KHoS<sub>2</sub> (R-3m), carriers: electrons; PBEsol, with HSE06's band energies; m*<sub>DOS</sub> (electrons, HSE06 bands) 1.34 m0
TlYTe<sub>2</sub> (R-3m), carriers: electrons; PBEsol, with HSE06's band energies; m*<sub>DOS</sub> (electrons, HSE06 bands) 2.86 m0
TlYS<sub>2</sub> (R-3m), carriers: both; PBEsol, with HSE06's band energies; m*<sub>DOS</sub> (electrons, HSE06 bands) 2.14 m0; μ<sub>p</sub> along the axis of maximum hole mobility, from full matrix elements 120 cm² V⁻¹ s⁻¹; basal-plane hole mobility (tetragonal, trigonal or hexagonal crystal) 70 cm² V⁻¹ s⁻¹; μ<sub>h</sub> along c (tetragonal, trigonal or hexagonal) 120 cm² V⁻¹ s⁻¹; p-type weighted mobility μ<sub>p</sub>(m<sub>d</sub>*/m<sub>0</sub>)^(3/2) 20 cm² V⁻¹ s⁻¹; hole transport relaxation time τ<sub>h</sub> 17 fs